First-principles data

When Cd1 O2 Zn1 (Pmn21) (Pm chemical order, 50% hetero-pairs) is calculated with PBEsol, the energy relative to the P3m1 ordering is -29.73 meV atom⁻¹.

We ran PBE on fluorite-type LaH2 (Fm-3m) (+1.5% uniaxial strain along [001]) (remark: without LO-TO splitting) and found that its top zone-centre optical mode is 934 cm⁻¹.